DFT results

## Nb₆NiSn₂ in P6̄2m, no. 189
r2SCAN results
mean Bader basin volume (Nb): 17.1 Å³
mean Bader basin volume (Ni): 15.3 Å³
mean Bader basin volume (Sn): 23.5 Å³

## La₃Au₈Al₃ in C2/m, no. 12
r2SCAN results
mean Bader basin volume (La): 21.1 Å³
mean Bader basin volume (Au): 26.2 Å³
mean Bader basin volume (Al): 8.1 Å³

## YScCS in P63mc
r2SCAN results
mean Bader basin volume (Y): 13.9 Å³
mean Bader basin volume (Sc): 10.2 Å³
mean Bader basin volume (C): 19.6 Å³
mean Bader basin volume (S): 25.4 Å³

## Rb₂LiBiCl₆ in Fm3̄m, no. 225
r2SCAN+rVV10 results
mean Bader basin volume (Rb): 29.8 Å³
mean Bader basin volume (Li): 3.5 Å³
mean Bader basin volume (Bi): 19.2 Å³
mean Bader basin volume (Cl): 32.9 Å³

## Ac₃Mg₂VO₉ in P3̄m1, no. 164
r2SCAN results
mean Bader basin volume (Mg): 4.2 Å³
mean Bader basin volume (Ac): 20.0 Å³
mean Bader basin volume (V): 6.0 Å³
mean Bader basin volume (O): 12.4 Å³

## Ca₂Al in C2/m, no. 12
r2SCAN results
mean Bader basin volume (Ca): 28.4 Å³
mean Bader basin volume (Al): 46.8 Å³

## LaRh2B2 in I4/mmm
r2SCAN results
mean Bader basin volume (La): 21.1 Å³
mean Bader basin volume (Rh): 16.4 Å³
mean Bader basin volume (B): 11.4 Å³

## MgPd₂Pt₅ in I4/mmm, no. 139
r2SCAN results
mean Bader basin volume (Mg): 4.8 Å³
mean Bader basin volume (Pd): 14.2 Å³
mean Bader basin volume (Pt): 17.5 Å³

## Ti2VZn2 in C2/m
r2SCAN results
mean Bader basin volume (Ti): 12.8 Å³
mean Bader basin volume (V): 15.5 Å³
mean Bader basin volume (Zn): 17.3 Å³

## Ta₅VIr₂ in P4̄m2, no. 115
r2SCAN results
mean Bader basin volume (Ta): 14.8 Å³
mean Bader basin volume (V): 11.0 Å³
mean Bader basin volume (Ir): 23.2 Å³

## CeBiOSe₂ in P4/nmm, no. 129
r2SCAN results
mean Bader basin volume (Ce): 19.0 Å³
mean Bader basin volume (Bi): 24.6 Å³
mean Bader basin volume (O): 12.6 Å³
mean Bader basin volume (Se): 32.8 Å³

## SrLaTa₂O₃N₃ in P1, no. 1
r2SCAN results
mean Bader basin volume (Sr): 15.7 Å³
mean Bader basin volume (La): 18.2 Å³
mean Bader basin volume (Ta): 9.5 Å³
mean Bader basin volume (O): 12.4 Å³
mean Bader basin volume (N): 14.0 Å³